Calculated properties

We ran transition-state theory on r²SCAN+rVV10 on the reaction N-H* + Ru(dmpd)2 → N-Ru(dmpd)* + Hdmpd (Ru(dmpd)2 = bis(2,4-dimethylpentadienyl)ruthenium) on OH/NH-covered β-Si3N4(0001), with 6.0 OH nm⁻² and 6.0 NH nm⁻² (1.50 nm² periodic slab, gas held at 10 Pa) (remark: this method missed its lab check on sticking probabilities; a higher saddle may lie on the way; the slab has a lower form; with estimated vibrations) and found that its log10 A (s⁻¹), reaction from the adsorbed state, 250 °C is 12.9 and its log10(k/s⁻¹) from the adsorbed state at 250 °C is -9.4.